Computed values

At the HSE06 level, Mn₆SiGeC₂ in I4̄2m (+3% biaxial strain in (001), no Poisson relaxation) (remark: doubtful: it relaxed to a cell whose proportions differ from the given one's by over 8%) shows a density of states within about 0.2 eV of the Fermi level of 0.341 states/eV per atom, a spin polarisation near the Fermi level of -21.94 %, a largest spin moment on one atom of 3.959 μB, an energy relative to the unstrained cell of 17.31 meV/atom and a mean in-plane stress, positive in tension of 6.078 GPa. At the GW (G0W0@PBE) level, GaAl₅P₄Sb₂ in Cm shows a theoretical smallest direct gap of 1.406 eV.